Computed values

Q: What does HLE17 give for BaSrCa2Te8 (space group P422)?
A: The hole mass (harmonic mean over directions) is 0.424 m_e.